the aqueous cleavage of the Si-N bond of Si(OSiH3)3-NHSiH3 (a cluster model of silicon oxynitride) by F⁻, 3 further explicit waters, etchant at 1 mol/L, associative path; r²SCAN-D4/SMD//B3LYP-D4 (remark: this method missed its lab check; the change with temperature is unreliable; ωB97M-V's Si-N barriers are far below those from measured etch rates); log10 of the Eyring rate per bond in s⁻¹ (80 °C, 1 mol/L of etchant) 0.4
diamond-cubic Ge (Fd-3m), Al on Ge's site next to As on Ge's site, at the measured lattice, charge 0, atom: Al with 3 Ge at 2.44 to 2.45 Å and 1 As at 2.48 Å, part of the defect; HSE06 ΔSCF on r²SCAN geometries (remark: such values missed their lab check, which had only other elements; one k-point can split like atoms by about 0.3 eV); core-level Al 2p binding-energy shift (relative to Al on Ge's site at charge -1) 0.63 eV
the gas-phase dissociative electron attachment e⁻ + MoCl → Mo + Cl⁻; CCSD(T)//ωB97X-D3(BJ) (remark: not checked against measurements); thermochemical threshold energy at 0 K 0.20 eV
the gas-phase dissociative ionization e⁻ + Ga(O2CH)2 → Ga(O2CH)⁺ + O2CH + 2 e⁻; r²SCAN-D4//ωB97X-D3(BJ) (remark: not checked against measurements); thermochemical threshold energy at 0 K 11.50 eV
ordered Hf0.5Zr0.5O2 (Pc), O vacancy, O site, 2 Hf + 1 Zr neighbours at a mean 2.11 Å, net moment 0 μB at charge +2 and 1 μB at charge +1; HISS (remark: the host also self-traps holes; such values missed their lab check); vertical emission energy if radiative (hole capture at charge +1) 3.12 eV; vertical photoionization energy (hole release from charge +2) 5.66 eV
3C-SiC (F-43m) with Bi on 3.7% of the C sites (1.8×10²¹ cm⁻³), periodic array of neutral dopants, at the undoped r2SCAN lattice; r²SCAN (remark: the same calculation in HSE06 missed its lab check); change from spin-orbit coupling in the optical effective mass (undoped host with as many electrons in rigid bands) 0.0 %
HCN* -> CH* + N* on PtSi(011) with Si termination, in the b < a < c setting; rev-vdW-DF2 (remark: the surface itself rearranges; a much lower path may exist); C-N distance in the transition state (breaking bond) 2.13 Å; magnitude of the transition state's imaginary frequency (rigid slab) 355 cm-1; net Bader charge on the adsorbate in the transition state -2.92 e; zero-point correction to the forward barrier -0.06 eV
elementary step Al(CH3)Cl2* → AlCl2* + CH3* on θ-CuAl2(001) with Al termination; harmonic transition-state theory on optB88-vdW//rev-vdW-DF2 (remark: the same calculation in rev-vdW-DF2 missed its lab check on barriers); log10 of the forward rate constant in s⁻¹ (200 °C) 4.0; log10 of the forward rate constant in s⁻¹ (300 °C) 5.4; log10 of the forward rate constant in s⁻¹ (400 °C) 6.4; log10 of the backward rate constant in s⁻¹ (300 °C, per site at unit coverages) 6.4; log10 of the reaction probability per collision from the gas (300 °C) 0.0
aqueous ligand substitution [HfF2(OH)2(H2O)2] + HF → [HfF3(OH)(H2O)2] + H2O; LC-ωPBE-D3(BJ)/SMD//B3LYP-D4 with no outer waters (remark: not checked against measurements, and ωB97M-V/SMD's mean absolute error on binding constants is 8.1 log units); log10 of the equilibrium constant at 25 °C 10.6
InF3(01-12), reaction In* + F* + HBr(g) → InBr* + HF(g) at a top In atom (originally bonded to 6 F), 1.17 nm² cell; rev-vdW-DF2//r²SCAN+rVV10 (remark: not checked against measurements); reaction energy of the ligand's uptake -0.54 eV
Cl-precovered Rh(111) (7.0 Cl per nm²) with adsorbed OH, in-plane cell area 1.01 nm²; rev-vdW-DF2; net Bader charge on the adsorbate -0.38 e; work function change on adsorption 0.20 eV; highest harmonic wavenumber of the adsorbate 3150 cm-1
bare Cu(111), band of the rock of CH2 bonded to C and S (mixed with the rock of CH3 bonded to C; one mode per cell) at the reacting site after the step EtSH → SEt* + H* (EtSH dissociates at a bond to H), 0.9 nm² cell; r²SCAN+rVV10 (remark: such values missed their lab check in r2SCAN+rVV10; the product may have lower forms); harmonic wavenumber 753 cm-1; harmonic wavenumber with D in place of H 557 cm-1
Hf0.5Zr0.5O2:Al (Pca2₁, 18.8% cation-site substitution, 4.69% of O sites vacant for charge balance), stress-free, Hf13Zr13Al6O61 SQS supercell, one configuration; HSE06 (remark: not checked against measurements); mean optical permittivity 4.24
H interstitial in amorphous In-Ga-Zn-O (In:Ga:Zn = 4:2:3), EF = E_CBM, μ = ½E(H2); HSE06 (relaxed in HSE06) (remark: a learned potential made the glass; not checked against measurements); standard deviation over sites of the formation energy (charge +1) 0.17 eV; standard deviation over sites of the formation energy (charge -1, counting only the hydride at -1) 0.44 eV
surface reaction AlFI2_ads → AlFI_ads + I_ads on NiAl(110), Al/Ni termination; r²SCAN+rVV10//rev-vdW-DF2 (remark: this method puts whole depositions too far uphill; a bond is so stretched that an adsorbate may be little more than its pieces); reaction energy (each species adsorbed separately) -0.07 eV
O_i defect in amorphous Ga-Zn oxide, cation ratio Ga:Zn = 1:1, at a site where it rests at charge 0 as a peroxide ion, with O bonded to Zn at 2.02 Å, Ga at 2.04 Å, Zn at 2.25 Å, and O bonded to Zn at 1.99 Å, Zn at 2.02 Å; HSE06 (remark: a learned potential made the glass; not checked against measurements, and a related check on crystals missed; a single hole may be bound too weakly; one site in one model); transition level below conduction band (0/-1) 1.07 eV; transition level below conduction band (-1/-2) 1.88 eV; transition level above valence band (0/-1) 2.10 eV; transition level above valence band (-1/-2) 1.29 eV
4H-silicon carbide, Zn atom occupying a Si lattice site, 4H polytype, charge +1, spin 3/2, on the hexagonal site of Si, about C3v symmetry, nucleus: C with 4 Si at 1.88 to 1.90 Å, 2.95 Å from the atom with the most spin, mean of 3 alike; HSE06; principal ¹³C hyperfine value (smallest in size) 1.08 MHz; principal ¹³C hyperfine value (middle in size) 1.18 MHz; principal ¹³C hyperfine value (largest in size) 6.10 MHz; core-polarization part of the isotropic ¹³C hyperfine coupling -1.84 MHz
clean wurtzite ZnO(10-10) surface, reaction ZnCl2* + DME(g) → ZnCl2(DME)* (DME = 1,2-dimethoxyethane) at a top Zn atom (originally bonded to 3 O), surface area of 1.34 nm² per cell; r²SCAN+rVV10 (remark: not checked against measurements; a state may be metastable); reaction energy of the ligand's uptake -1.34 eV
N_O defect in amorphous Ga2O3, at an O site with original Ga–O bond lengths of 1.81, 1.89 and 1.90 Å, EF at the CBM, referenced to ½N2 and ½O2; HSE06 (relaxed in HSE06) (remark: a learned potential made the glass; not checked against measurements, and a related check on crystals missed; one site in one model); formation energy (charge +1) 6.07 eV; formation energy (charge 0) 4.70 eV; formation energy (charge -1) 3.30 eV
amorphous HfO2 surface bearing 6.7 OH groups per nm², reaction Si(nBu)(OH)3 → Si(nBu)(OH)2* + OH* (Si(nBu)(OH)3 = butyltrihydroxysilane), A = 1.19 nm² per cell; r²SCAN+rVV10 (remark: one patch of a glass that a learned potential made; other bonds change too); Si-O distance at the transition state (a bond that the reaction forms) 1.71 Å; O-Hf distance at the transition state (a bond that the reaction forms) 2.12 Å; Si-O distance at the transition state (a bond that the reaction breaks) 2.28 Å; lower bound on the transition state's imaginary frequency 88 cm-1
a-InGaZnO4 model prepared by cooling at 270 K/ps, nearest metal to an H on metal at an O vacancy holding one H (charge -1; with two electrons trapped on metals); r²SCAN ΔSCF (remark: not checked against measurements; a learned potential made the glass; most sites may ionize in a larger cell; some sites aren't minima in HSE06; some sites include a lasting rearrangement of the glass; most sites are probably less stable than at charge +1); scatter (1σ) of the core-level Ga 2p binding-energy shift (over 13 sites where that is Ga) 0.22 eV
gas-phase reaction CH3NCNCH3 → CH3NCN + CH3; a collision-limit estimate on CCSD(T)//PBE0-D3(BJ) with Lindemann falloff (remark: not checked against measurements); log10 of an upper bound on the rate constant in s⁻¹ (300 °C, in 100 Pa of N2) -7.6
gas-phase reaction WF6 + Si(OCH3)(OSiH3)3 → W(CH3O)F5 + SiF(OSiH3)3, second reactant: a molecular model of a methoxy group; surface modeled: silica; transition-state theory with Eckart tunneling on ωB97M-V//ωB97X-D3(BJ) (remark: not checked against measurements; part of the path wasn't followed, so the barrier may be higher); log10 of the rate constant in cm³ molecule⁻¹ s⁻¹ (100 °C, high-pressure limit) -24.2; log10 of the rate constant in cm³ molecule⁻¹ s⁻¹ (200 °C, high-pressure limit) -22.6; log10 of the rate constant in cm³ molecule⁻¹ s⁻¹ (300 °C, high-pressure limit) -21.6; log10 of the rate constant in cm³ molecule⁻¹ s⁻¹ (400 °C, high-pressure limit) -20.8
a Si dangling bond (backed by three Si) near the interface of Si2N2O on Si(001), 1.0 Å into the Si from interface 2, total charge 0, reaction: Si• + H2 → Si-H + H; LC-ωPBE (remark: one path at one site in one model; the released atom ends up bonded, not free; an end point may not be fully relaxed; the same calculation in HSE06 missed its lab check); energy of the initial state relative to the neutral dangling bond alone and H2 in the gas 0.62 eV; energy of the transition state relative to the neutral dangling bond alone and H2 in the gas 1.44 eV; reaction energy from separated reactants to separated products 1.09 eV
removal of NH2 from gaseous SnF(NH2)2 to leave SnF(NH2); CCSD(T)//ωB97X-D3(BJ) (remark: not checked against measurements); bond dissociation energy at 0 K 1.10 eV
zinc-blende gallium arsenide (F-43m), N interstitial, charge +1, atom: As with 1 N at 1.90 Å and 3 Ga at 2.45 to 2.64 Å, 1.9 Å from the defect; PBEsol ΔSCF on r²SCAN geometries (remark: such values missed their lab check; one k-point can split like atoms by about 0.3 eV); core-level As 3d binding-energy shift (relative to the perfect crystal) 0.91 eV
the transition state of the gas-phase abstraction Rh(C2H4)2(acac) + CH3 → Rh(CH3C(O)CHC(CH2)O)(C2H4)2 + CH4, doublet path; acac: acetylacetonate; ωB97X-D3(BJ); C-H distance (breaking bond) 1.29 Å; C-H Mayer bond order (breaking bond) 0.56; C-H distance (forming bond) 1.40 Å; C-H Mayer bond order (forming bond) 0.49
clean (101) facet of anatase-phase TiO2, ordered monolayer of the phosphonic acid C12H11O3P (R-PO(OH)2 → RPO3H* + H*, R = biphenyl-4-yl, H* on a surface anion), surface density 2.58 molecules per nm², 1 in each cell; optB88-vdW on rev-vdW-DF2 geometries (remark: this kind of calculation missed its lab check; such changes were mostly too negative); change in work function on coating (the step in the vacuum level, with no band bending) -1.81 eV
the gas-phase dissociative electron attachment e⁻ + AlMe2(vinyl) → AlMe2⁻ + C2H3; B2GP-PLYP-D3(BJ)//ωB97X-D3(BJ) (remark: not checked against measurements); thermochemical threshold energy at 0 K 3.10 eV
NaAg2 (Fd-3m), r2SCAN structure; r²SCAN; product ρλ of resistivity and mean free path (constant mean free path) 13.7 ×10⁻¹⁶ Ω m²
tetragonal (P42/nmc) Hf0.5Zr0.5O2 with Sc on 6.25% of the cation sites and compensating vacancies on 1.56% of the O sites, clamped to the polar phase's (111) plane at -3% biaxial strain, in its own lowest orientation, one quasi-random Hf15Zr15Sc2O63 cell; r²SCAN+rVV10 (remark: this method missed its lab check; the tetragonal cell is distorted, and is tetragonal only on average); energy relative to the polar Pca21 film -27.2 meV per formula unit
CaHgPb (P63/mmc), crystal structure from r2SCAN; r²SCAN + spin-orbit coupling; product ρλ of resistivity and mean free path (constant mean free path, along a) 25.3 ×10⁻¹⁶ Ω m²; product ρλ of resistivity and mean free path (constant mean free path, along c) 36.2 ×10⁻¹⁶ Ω m²; product ρλ of resistivity and mean free path (constant mean free path, from the conductivity's mean over directions) 28.2 ×10⁻¹⁶ Ω m²